DFT results

- Pt₄Ni₅ (space group I4/mmm), +0.8% biaxial strain in the (001) plane: PBEsol+DMFT calculated band gap 0.0 eV
- ThCr2Si2-type NpFe₂Ge₂: PBEsol (remark: doubtful) average DOS within approximately ±0.2 eV of the Fermi level 2.425 states/eV per atom, DOS spin polarization near E_F 75.17 %, highest spin magnetic moment among all atomic sites 3.354 μB